We ran PET-MAD-S 1.6 (machine-learned potential) on orthorhombic NbZrHfN$_{3}$ (010) (Imm2, no. 44) (t$_{film}$ = 6.8 Å) and found that its E$_{surf}$ is 1.33 J m-2. We ran PBEsol on the (001) surface of CrSi (P213) (9.1 Å film) (remark: doubtful) and found that its E$_{surf}$ is 2.53 J m-2. We ran r²SCAN+rVV10 on orthorhombic HInO$_{2}$ (100) (Pmn2$_{1}$, no. 31) (t$_{film}$ = 16.7 Å) and found that its E$_{surf}$ is 1.58 J m-2. We ran r2SCAN on CrB-type calcium monosilicide (100) (t$_{film}$ = 6.7 Å) (remark: doubtful: it includes the strain energy of another functional's geometry) and found that its E$_{surf}$ is 1.16 J m-2.